GeCSi2O8 in C2
functional: GGA-PBEsol
remark: doubtful: it includes the strain energy of another functional's geometry
energy of mixing from GeSiO4 and CSiO4 in the C2221 structure: 19.12 meV/atom